Within DFT (PBEsol), the band of the Si-P stretch of PH2 bonded to Si (mixed with the motion of the slab's own bonds; one mode per cell) at the reacting site after the step PH3(g) → PH2* + H* (at two neighbouring top atoms (bare Si and bare Si)) on otherwise H-covered Si(111) (1.2 nm² cell) (remark: not checked against measurements; the product may have lower forms) is found to have an infrared intensity (per cell, field normal to the surface) of 1.7 km/mol.
The band of the symmetric N-H stretch of weakly hydrogen-bonded NH2 bonded to Si (the lower in wavenumber of 2 such; 4 modes per cell) on low-cristobalite SiO2(101) (NH2 coverage: 4.9 nm⁻²) (computational cell 1.6 nm² in area) was studied in DFT (PBEsol) (remark: not checked against measurements; one of several forms of this termination; rough, from few k-points), where its infrared intensity (per cell, summed over both in-plane directions) equals 1800 km/mol.